Task: estimate the DFT (r2SCAN) result for TiMo2Sb (Ama2).
Answer: mean atomic volume 16.5 Å³/atom

Q: What does hybrid DFT (HSE06) give for Ca2InSn (P4/mmm)?
A: The computed energy band gap is 0.00 eV.

Task: estimate the DFT (PBEsol) result for Ra$_{4}$SO$_{3}$ (C2/m).
Answer: mean atomic volume 26.4 Å³/atom

Q: What does DFT (PBEsol) give for RbCeS$_{2}$ (R$\bar{3}$m) (uniaxial ε_[1$\bar{1}$00] = +2.4%, ε$_{⊥}$ = 0)?
A: The minimum optical phonon frequency ω$_{min}$ at the Γ point (imaginary modes negative) is 65.92 cm⁻¹.

Q: What does DFT (r2SCAN) give for NaZn2AlS4 (I-42m)?
A: The static k value is 7.6.

Task: estimate the hybrid DFT (HSE06) result for LiCuInAlSe$_{4}$ (I$\bar{4}$).
Answer: ρ 4.585 g/cm³, average nearest-neighbor distance 2.451 angstrom, a 5.774 angstrom, cell length c 11.47 angstrom, mean Cu–neighbor distance (4 nearest neighbors) 2.475 angstrom and mean Li–neighbor distance (4 nearest neighbors) 2.512 angstrom

In the lab, BaO (NaCl type, Fm-3m) shows a smallest direct gap of 3.98 eV (single crystal, 2 K, direct gap at X point).
Q: What does PBEsol+D3(BJ) give for NiAs-type barium monoxide (P6$_{3}$/mmc) (P63/mmc before relaxation)?
A: The computed minimum direct band gap is 2.361 eV.

Q: What does SevenNet-0 (machine-learned potential) give for BaCoNiP$_{2}$ (I$\bar{4}$m2) (remark: without LO-TO splitting)?
A: The highest optical phonon frequency at Γ is 341 cm⁻¹.

Task: estimate the LDA (VWN) result for MgTaN$_{2}$ (I4$_{1}$/amd).
Answer: electronic density of states near the Fermi level (within about 0.2 eV) 0.217 states/eV per atom

Q: What does r²SCAN+SOC give for La$_{2}$PdSn$_{3}$ (Cm)?
A: The E$_{f}$ is -0.82 eV per atom.

Q: What does hybrid DFT (HSE06) give for HfMoSi (P$\bar{6}$2m)?
A: The C33 is 266.5 GPa, the C44 is 117.9 GPa, the Poisson's ratio from the Hill-averaged bulk and shear moduli is 0.295, the isotropic aggregate V$_{P}$ is 5.574 km/s, the transverse wave speed c$_{T}$ in a polycrystalline solid is 3.006 km/s and the θ$_{D}$ from elastic constants is 393.4 K.

Q: What does DFT (r2SCAN) give for TaPdS$_{2}$ (R$\bar{3}$m)?
A: The mean atomic volume is 17.9 Å³/atom.

Task: estimate the DFT (PBEsol) result for Cs$_{5}$K$_{3}$S$_{2}$Se$_{2}$ (Cm).
Answer: m$_{e}$* 0.34 m0

Q: What does SevenNet-l3i5 (machine-learned potential) give for Na2CuAs (Cmcm) (+2% uniaxial strain along [001], other dimensions held)?
A: The strain-induced change in total energy is 1.256 meV atom⁻¹ and the uniaxial stress (tension positive) is 0.912 GPa.

Task: estimate the hybrid DFT (HSE06) result for ZrCuPdAl (F$\bar{4}$3m) (using the ZrIrPdAl cell parameters).
Answer: electronic density of states near the Fermi level (within about 0.2 eV) 0.282 states/eV per atom and Fermi velocity averaged over the Fermi surface 5.538 10⁵ m/s

Task: estimate the DFT (PBEsol) result for Ag$_{5}$In (P$\bar{6}$2m).
Answer: E$_{f}$ -0.05 eV per atom